First-principles data

Crystal  Symmetry  Case  Method  Remark  E_f [eV]
WSiC₂  No. 156  neutral Si on the C site (next to 4 Si), 32-site supercell, all Δμ = 0 relative to the elemental phases  PW91  doubtful: it includes the strain energy of another functional's geometry  3.51
PtTaS₂Se₂  No. 164  neutral vacant S site, 24-site supercell, all Δμ = 0 relative to the elemental phases  MACE-MPA-0 (machine-learned potential)  doubtful: it includes the strain energy of another functional's geometry  1.51
WMoSe2Te2  P3m1  neutral W-on-Te antisite (next to 3 Mo), 24-atom cell, from the pure elements  PET-OMat-S (machine-learned potential)  doubtful: it includes the strain energy of another functional's geometry  4.44
WSSe  -  neutral vacant W site in a sheet, 36-site supercell, all Δμ = 0 relative to the elemental phases  rev-vdW-DF2  doubtful: it includes the strain energy of another functional's geometry  5.74
MoW₃Si₈  No. 10  neutral vacant Si site (site 1 of 4), 24-site supercell, all Δμ = 0 relative to the elemental phases  GGA-PBEsol  -  3.06
PdBaF₄  No. 140  neutral vacant Pd site, 24-site supercell, all Δμ = 0 relative to the elemental phases  PW91  -  2.42
Ge₃Si  No. 115  neutral vacant Ge site (next to 4 Ge), supercell of 32 atoms, under germanium-rich conditions  r²SCAN  doubtful: it includes the strain energy of another functional's geometry  3.15
Zr₃SiO₈  No. 215  neutral vacant O site (4-fold site), 48-site supercell, all Δμ = 0 relative to the elemental phases  r²SCAN  -  6.46
AuK₃Ge₄  No. 59  neutral vacant Au site, 32-site supercell, all Δμ = 0 relative to the elemental phases  DFT-LDA  doubtful: it includes the strain energy of another functional's geometry  1.51
Nb2AlC MAX phase  P63/mmc  neutral C interstitial, 32-atom cell, from the pure elements  vdW-DF-cx  doubtful: it includes the strain energy of another functional's geometry  0.91
Ga₃InAs₂Sb₂  No. 38  neutral As on the Sb site (next to 4 Ga), 32-site supercell, all Δμ = 0 relative to the elemental phases  GGA-PBEsol  doubtful: it includes the strain energy of another functional's geometry  -0.01
GaAgBeS₃  No. 2  neutral vacant Ga site, 36-site supercell, all Δμ = 0 relative to the elemental phases  GGA-PBE  doubtful: it includes the strain energy of another functional's geometry  2.93
FeMg₂SrH₈  No. 164  neutral Fe on the Mg site, 36-site supercell, all Δμ = 0 relative to the elemental phases  MACE-MPA-0 (machine-learned potential)  -  2.50
Ru11Rh  Amm2  neutral H interstitial, 36-atom cell, Ru-rich  AM05  doubtful: it includes the strain energy of another functional's geometry  0.00
Zn2PBr  R3m  neutral Br vacancy, 28-atom cell, from the pure elements  PET-OMat-S (machine-learned potential)  -  2.73
TiSi₂O₆  No. 21  neutral vacant O site (next to 2 Si), 36-site supercell, all Δμ = 0 relative to the elemental phases  GGA-PBEsol  doubtful  5.58
NbTaO₅  No. 8  neutral vacant Ta site, 28-site supercell, all Δμ = 0 relative to the elemental phases  GGA-PBE  doubtful  17.57
Hf2TaS5Se  P3m1  neutral S vacancy (site 5 of 5), 36-atom cell, from the pure elements  GGA-PBE  doubtful: it includes the strain energy of another functional's geometry  2.97
In₈PAs₇  No. 146  neutral As on the In site (site 1 of 4), 32-site supercell, all Δμ = 0 relative to the elemental phases  vdW-DF-cx  doubtful: it includes the strain energy of another functional's geometry  0.99
LiOH  -  neutral H vacancy in a sheet, 24-atom cell, from the pure elements  GGA-PBE  -  3.00
TaAlBa₂O₆  No. 123  neutral vacant Ta site, 40-site supercell, all Δμ = 0 relative to the elemental phases  r²SCAN  -  16.21
Cu₇AgO₄  No. 166  neutral vacant Cu site (site 2 of 3), 24-site supercell, all Δμ = 0 relative to the elemental phases  PET-OMat-S (machine-learned potential)  -  0.34
Ta₂HfMgO₈  No. 5  neutral vacant O site (site 2 of 4), 24-site supercell, all Δμ = 0 relative to the elemental phases  GGA-PBE  -  5.68
Ta₄ZrC₅  No. 87  neutral vacant Ta site, 30-site supercell, all Δμ = 0 relative to the elemental phases  GGA-PBE  doubtful: it includes the strain energy of another functional's geometry  4.64
Hf2SSeTe2  Cm  neutral Se vacancy (site 1 of 2), 24-atom cell, from the pure elements  PBE+D3(BJ)  -  3.98
GeSiC₂  No. 160  neutral vacant Ge site, 28-site supercell, all Δμ = 0 relative to the elemental phases  DFT-LDA  doubtful: it includes the strain energy of another functional's geometry  4.80
CsCl-type HgLi  -  neutral vacant Hg site, supercell of 32 atoms, under mercury-rich conditions  AM05  -  1.64
WMo3Te8  Pmm2  neutral Mo-on-Te antisite (site 2 of 4), 24-atom cell, from the pure elements  DFT-LDA  doubtful: it includes the strain energy of another functional's geometry  4.49
NbSe₂  No. 194  neutral vacant Se site (site 1 of 2), supercell of 36 atoms, under niobium-rich conditions  vdW-DF-C09  doubtful: it includes the strain energy of another functional's geometry  1.10
NbTaN₂  No. 44  neutral N self-interstitial, 32-site supercell, all Δμ = 0 relative to the elemental phases  GGA-PBE  -  4.22
Ge₃Si₃N₈  No. 44  neutral vacant N site (site 2 of 4), 28-site supercell, all Δμ = 0 relative to the elemental phases  revPBE  doubtful: it includes the strain energy of another functional's geometry  2.40
C54-TiSi₂  -  neutral N interstitial defect, 36-atom supercell at +2.4% equibiaxial strain parallel to (001), Si-rich growth conditions  r²SCAN  doubtful: it includes the strain energy of another functional's geometry  0.45